Calculated properties

- Cu self-diffusion along the Σ5 (001) twist grain boundary in fcc Cu: PBEsol (remark: the same calculation in r2SCAN missed its lab check) V_Cu formation energy 0.67 eV, Cu self-interstitial formation energy 0.71 eV